Computed values

formula, symmetry, experiment, functional, remark, bulk modulus [GPa]
MoVSn2S8, C2/m, -, MACE-MPA-0 (machine-learned potential), -, 37
TiNi3GeSi3, Pm, -, PET-OMat-S (machine-learned potential), doubtful: it relaxed to a cell whose proportions differ from the given one's by over 8%, 130
In4Sb3P, P-43m, -, LDA, -, 51
Sc2InGaO6, P-6m2, -, PBEsol, -, 178
Ce2S2Te, P-3m1, -, SevenNet-0 (machine-learned potential), -, 49
NbTaSi2, P4/mmm, -, LDA, -, 172
vacancy-ordered double perovskite potassium hexachlorohafnate, -, -, PBE, -, 12
aluminum nitride, -, bulk modulus = 220 GPa (wurtzite), PBE, -, 194
cubic silver(I) oxide, Pn-3m, -, SevenNet-0 (machine-learned potential), -, 59
titanium orthosilicate, Cmmm, -, LDA, -, 275
NbW2Ge6, C222, -, PET-MAD-S 1.6 (machine-learned potential), -, 159
zinc blende magnesium sulphide, -, MgS (Fm-3m): bulk modulus = 78.9 GPa, LDA, -, 62